DFT results

PBEsol ΔSCF on r2SCAN+rVV10 geometries predicts that a Si atom (in H4NSi2; bonded to H and N, and to 2 N of the surface) of reacted trisilylamine (split into SiH2 (on N and Ta), 3 × H (on Ta) and H4NSi2 (on N and Ta)) on bare, distorted (100) surface of cubic TaN (adsorbate coverage of 0.65 per nm²) (remark: its lab check passed, but had no case like this; the thin slab distorts; the surface is metastable, as it has a lower form; the slab is probably too thin, so it may be 0.4 eV off; other products may be lower) has a Si 2p3/2 binding energy (referenced to the Fermi level, calibrated to one measured line) of 101.24 eV.
r2SCAN ΔSCF on r2SCAN+rVV10 geometries predicts that a surface Si atom (bonded to 3 Si, and to O of the adsorbate; 0.5 Å below the adsorbate-free surface's top heavy atom) beside intact adsorbed EtOH on bare Si(100), with buckled dimers (p(2×2)) (coverage 0.85 per nm²) has a Si 2p3/2 binding energy (referenced to the vacuum level of the adsorbate-free surface, calibrated to one measured line) of 105.21 eV, a XPS chemical shift of Si 2p3/2 from the substrate component of 0.97 eV, an initial-state component of the Si 2p3/2 binding energy shift with respect to the substrate line of 0.82 eV and a Si 2p3/2 core-level shift from the substrate line (final-state part only) of 0.15 eV.